α-cristobalite SiO2(101) with a single-silanol density of 4.9 nm⁻², reaction O-Si(SiCl3)Cl(OH)* + H2O → O-Si(SiCl3)(OH)2* + HCl (co-reactant's ligand exchange; following O-H* + Si2Cl6 → O-Si(SiCl3)Cl2* + HCl and then O-Si(SiCl3)Cl2* + H2O → O-Si(SiCl3)Cl(OH)* + HCl; the grafted Si is bonded to one O of the surface; SiCl3 = trichlorosilyl), lateral cell size 1.63 nm²; HSE06-D3(BJ)//r2SCAN+rVV10 (remark: not checked against measurements); reactant adsorption energy (negative if bound): -0.75 eV; overall reaction energy ΔE (isolated reactants → isolated products): 0.00 eV; E_rxn at the preferred site among those considered (non-interacting reactants to non-interacting products): -0.05 eV; reaction energy from isolated reactants to adsorbed products (before desorption): -0.40 eV; ΔE for desorption of the volatile product: 0.39 eV
transition state 3 in the aqueous-phase Y–O scission of the Y2O3 model cluster Y(OH)2(H2O)-OY(OH)2(H2O) by H3PO4, 3 further explicit waters, etchant at 1 mol/L, a path on which the metal first binds the new group; at this point: Y-O breaks; ωB97M-V/SMD//B3LYP-D4; WBI of the Y–O bond to the leaving group: 0.10; IAO atomic charge at the Y centre: 1.43 e; q_IAO(leaving O): -0.68 e
HfO2(001) (monoclinic, fluorinated, bridging F: 7.6 nm⁻²), C atom (bonded to 3 H and N; one of 4 alike) of intact adsorbed SiMe2(NMe2)2, 0.95 nm⁻² coverage; r2SCAN ΔSCF on r2SCAN+rVV10 geometries (remark: not checked against measurements; one of several forms of this termination; the surface is metastable, as it has a lower form); C 1s CLS (ref.: C bonded to 3 H and 1 N in BDMADMS gas): 0.27 eV; C 1s core-level shift in the initial-state approximation, referenced to C bonded to 3 H and N in gaseous Me2Si(NMe2)2: 1.18 eV; relaxation part of the C 1s BE shift with respect to C bonded to 3 H and one N in gas-phase BDMADMS: -0.91 eV
alpha-aluminium oxide (space group R-3c), N_O defect, spin magnetic moments of 1 and 0 μB in charge states 0 and -1, respectively; r2SCAN (remark: such energies were too low in their lab check); vertical optical emission energy, conduction band to defect, charge 0 before capture: 3.46 eV; vertical excitation energy from the defect level to the CBM, initial charge state -1: 6.32 eV; vertical photoluminescence energy for hole capture at charge -1: 0.83 eV; vertical photoionisation energy for hole release from charge state 0: 3.69 eV
unpassivated Ge(100) reconstructed into asymmetric dimers with p(2×2) periodicity, band of the C-C stretch of CH3 bonded to C (mixed with the N-C stretch of CH3 bonded to N; the 2nd highest in wavenumber of 3 such; 2 modes per cell) at the reacting site after the step Hf(NEtMe)4 → Hf(NEtMe)3* + NEtMe*, A_cell = 1.3 nm²; r2SCAN+rVV10 (remark: not checked against measurements; the product may have lower forms); integrated IR absorption intensity per cell, polarised along the surface normal: 30 km/mol
aqueous reaction [Ce(HSO4)(H2O)8]3+ ⇄ [Ce(SO4)(H2O)7]2+ + H2O + H+, ligand, in any protonation state: sulfate; LC-ωPBE-D3(BJ)/SMD//B3LYP-D4 with no outer waters and a literature proton hydration energy (remark: the same calculation in ωB97M-V/SMD missed its lab check; the method's mean absolute error on like measurements is 4.1 log units); acid dissociation constant (pKa) at 25 °C: -13.2
zinc-blende ZnS(110) with one H2S per top-layer Zn, one third dissociated to SH + H, surface Zn atom (bonded to 3 S, and to Cl of the adsorbate; 2.0 Å below the adsorbate-free surface's top heavy atom) beside reacted HCl (split into Cl (on Zn) and H (on S)), 0.82 nm⁻² coverage; PBEsol ΔSCF on r2SCAN+rVV10 geometries (remark: its lab check passed, but had no case like this; the surface is metastable, as it has a lower form; its calibration, in a metal, may not carry over; other products may be lower); EB(Zn 2p3/2) (adsorbate-free surface E_vac = 0, calibrated to one experimental line): 1026.28 eV
rhombohedral Bi2Se3 (space group R-3m), vanadium (V, which isn't a vacancy) on Bi's site, with the pure elements as reservoirs; rev-vdW-DF2 with HSE06 band edges (remark: not checked against measurements); formation energy (EF = Eg/2): -0.11 eV; preferred defect charge q with the electron chemical potential at mid-gap: 1 e
SiH3OC(CH3)(CHC(CH3)(O))* → acac* + SiH3* over NiSi(010), Ni/Si termination, axes b < a < c, acac: acetylacetonate; harmonic transition-state theory on r2SCAN+rVV10//rev-vdW-DF2 (remark: the same calculation in rev-vdW-DF2 missed its lab check on barriers; a lower, chelated state may have been missed); log10 of the rate constant of the forward reaction in s⁻¹ at 200 °C: 4.3; log10 of the rate constant of the forward reaction in s⁻¹ at 300 °C: 6.0; log10 of the rate constant of the forward reaction in s⁻¹ at 400 °C: 7.2
interstitial O in amorphous InGaZnO4 of low density (5.53 g/cm³), charge 0, as a peroxide ion, with O bonded to Zn at 2.00 Å, In at 2.16 Å, and O bonded to Zn at 2.06 Å, Zn at 2.11 Å, In at 2.28 Å; r2SCAN (remark: a learned potential made the glass); r(O–O): 1.486 Å; highest harmonic wavenumber of the defect with the host atoms frozen: 881 1/cm; average Bader charge of those O atoms: -0.70 e
β-Si3N4(0001) with NH2 and NH coverages of 6.0 and 6.0 nm⁻², band of the Si-N stretch of NH bonded to Hf and Si (one mode per cell) at the reacting site after the step N-H* + Hf(MeCp)2Me(OMe) → N-Hf(MeCp)2(OMe)* + CH4, A_cell = 1.5 nm²; PBEsol (remark: the product may have lower forms); average bond length for the stretching mode: 1.731 Å
vacant Si site near the boundary between Al2O3 and a Si(001) substrate, 3.0 Å into the Si from interface 2, the lower (001) face of Si against Al2O3, at a site bonded to 4 Si; TASK (remark: one site in one model; includes a wider rearrangement of the stack; the same calculation in HSE06 missed its lab check); (-1/-2) charge transition level above the Si VBM: 0.72 eV